Within HSE06 on r2SCAN geometries, an O atom (neighbours Ga at 1.87 Å (which has 4 O), Zn at 2.04 Å (3 O), Zn at 2.06 Å (4 O), In at 2.18 Å (6 O); 2.69 Å from the defect) at interstitial H (charge -1; as H on metal; nearest metals Zn at 1.6 Å, Zn at 2.0 Å, In at 2.7 Å, Ga at 2.8 Å and Zn at 3.1 Å) in a-InGaZnO4 (cooling rate 270 K/ps) (remark: such values missed their lab check; a learned potential made the glass; usually not the lowest form at this charge; includes a lasting rearrangement of the glass) is found to have a C_Q(¹⁷O) of 3.63 MHz and an asymmetry η_Q of the quadrupole coupling tensor of 0.48.
H_O (one H on an O site) in amorphous In-Ga-Zn oxide with In:Ga:Zn = 1:3:6 (H attached to both Zn (1.73 Å) and In (1.88 Å), 2.55 Å from the closest O, charge state q = -1) was studied in DFT-r2SCAN (remark: a learned potential made the glass; this method's wavenumbers just missed their lab check), where its highest harmonic vibrational frequency of H equals 1576 cm-1 and its net Bader charge of H equals -0.46 e.
a single zinc solute atom on a substitutional site 4.7 Å below the (111) surface of aluminum was studied in rev-vdW-DF2, where its perpendicular height of zinc measured from the outermost atoms of the clean surface equals -4.67 Å, its Zn displacement from the ideal lattice site equals 0.03 Å, its r(Zn–nearest Al) equals 2.82 Å, its q_Bader(Zn) equals -0.51 e and its maximum host-atom displacement equals 0.01 Å.
Within ωB97M-V//ωB97X-D3(BJ), dissociative electron attachment to gas-phase MoOBr yielding Br⁻ and MoO (remark: not checked against measurements) is found to have a thermodynamic threshold energy at 0 K of 0.80 eV.
An ordered monolayer of the phosphonic acid C8H19O3P (R-PO(OH)2 → RPO3* + H2, R = octyl) on bare Ru(0001) (3.97 molecules per nm², 1 per cell) was studied in optB88-vdW on rev-vdW-DF2 geometries (remark: this kind of calculation missed its lab check; such changes were mostly too negative; noisy by about 0.05 eV), where its work function change upon coating equals -1.12 eV.
the transition state of the gas-phase oxidative addition CuCl + SiH2Cl2 → CuH(SiHCl2)Cl (triplet path) was studied in ωB97X-D3(BJ), where its imaginary-mode wavenumber (magnitude) equals 135 cm-1, its net Hirshfeld charge on the first reactant moiety equals 0.11 e and its net spin population on the first reactant fragment equals 1.48.
Within PBE0-D3(BJ), the gas-phase reaction RuBr4 → RuBr3 + Br (remark: not checked against measurements) is found to have an enthalpy of bond dissociation at 298 K of 197.3 kJ mol⁻¹ and a reaction entropy at a temperature of 298 K and a pressure of 1 bar of 161 J/(mol K).
the gas-phase addition MoOCl4 + N2H4 → Mo(NH2NH)(OH)Cl4 was studied in ωB97M-V//ωB97X-D3(BJ) (remark: not checked against measurements), where its enthalpy of reaction at 298 K equals -22.8 kJ mol⁻¹, its Gibbs free energy of the products relative to the reactants at 100 °C and 1 bar equals 42.2 kJ mol⁻¹, its Gibbs free energy of the products relative to the reactants at 200 °C and 1 bar equals 59.4 kJ mol⁻¹, its Gibbs free energy of the products relative to the reactants at 300 °C and 1 bar equals 76.3 kJ mol⁻¹ and its Gibbs free energy of the products relative to the reactants at 400 °C and 1 bar equals 92.9 kJ mol⁻¹.